Computed values

compound	theory	remark	Gibbs energy of reaction at 700 K and 1 bar [kJ/mol]
the gas-phase reaction [Cd(OMe)2]2 → 2 Cd(OMe)2	ωB97M-V//PBE0-D3(BJ)	not checked against measurements	33
gas-phase reaction Mo(CO)5(NMe3) → Mo(CO)4(NMe3) + CO	ωB97M-V//PBE0-D3(BJ)	this method missed its lab check	28